{"formula": "MgCoNi", "sg": "Imma", "case": "(013)-oriented surface", "xc": "r2SCAN", "E_surf [J/m²]": 1.83}
{"formula": "CaSn2O5", "sg": "Cmcm", "xc": "G0W0@r2SCAN (with r2SCAN's spin-orbit coupling added)", "theoretical spin-orbit-corrected G0W0 minimum direct gap [eV]": 3.90, "theoretical direct QP gap minus fundamental QP gap (G_0W_0, SOC included) [eV]": 0.06}